Simulation summary

Sn at the Σ5 (001) twist grain boundary in bcc Mo (one segregated atom for every 0.99 nm² of boundary) was studied in RPBE (remark: the same calculation in r2SCAN missed its lab check), where its segregation energy at the preferred site with respect to the substitutional position in bulk Mo (negative = exothermic) equals -0.72 eV.